First-principles data

BiF₂₄P₇Pt₂ (R3m) / HSE06+D3 / ΔE_f -2.32 eV/atom
Hf₂N₄ScSr (C2/m), (201) facet / r²SCAN / E_vac − E_F 2.84 eV
Ba4La2Fe3GaO12F2 (Pmma) / r2SCAN+U (remark: the magnetic order is undecided) / largest atom-resolved magnetic moment 3.91 μ_B / energy gain of the FM state over the most stable alternative spin configuration -189 meV per magnetic atom
Co₂MnN₃ (Imm2), (010) facet / RPBE / DFT-RPBE adsorption energy E_ads of O 1.58 eV / *CO adsorption energy ΔE from RPBE -0.79 eV / RPBE adsorption energy of O relative to that of CO 2.37 eV